Calculated properties

Within PBEsol + transition-state theory with r²SCAN vibrations, atomic Al adsorbed on an L1_2 Al3Sc(211) slab ending in a mixed Al–Sc layer (unreconstructed surface, lowest-energy termination) (remark: the same calculation in r2SCAN missed its lab check on pure metals' adatoms) is found to have a log10 of the defect's own diffusion coefficient in cm²/s at 300 °C (along [01-1]) of -6.5, a log10 of the surface mass-transport diffusivity δD in cm³/s at 100 °C (along [01-1], stoichiometric crystal) of -21.5, a log10 of the surface mass-transport diffusivity δD in cm³/s at 300 °C (along [01-1], stoichiometric crystal) of -17.1 and a log10 of the surface mass-transport diffusivity δD in cm³/s at 400 °C (along [01-1], stoichiometric crystal) of -15.8.